First-principles data

CH2CCH(ads) → CHCCH(ads) + H(ads) on Al-terminated RuAl(100); harmonic transition-state theory on RPBE//rev-vdW-DF2; log10 kf(200 °C) in s⁻¹: -1.4; log10 kf(300 °C) in s⁻¹: 1.2; log10 kf(400 °C) in s⁻¹: 3.0; base-10 logarithm of the per-site reverse rate constant in s⁻¹ at 300 °C and unit coverages: 2.4